Simulation summary

Formula; System; Theory; TS distance between the Ga and As atoms that become bonded [Å]; TS distance between the C and Al atoms that become bonded [Å]; R(Ga-C) in the transition-state geometry, bond broken [Å]; νi(TS), lower bound [1/cm]
clean (110)-oriented AlAs surface; "reaction Ga(C2H5)3(g) → Ga(C2H5)2* + C2H5* (dissociative adsorption; Ga(C2H5)2 goes to the As atom and C2H5 to the Al atom) at two bonded surface atoms (bare Al and bare As), 1.36 nm² supercell"; r²SCAN+rVV10; 2.48; 2.04; 2.58; 37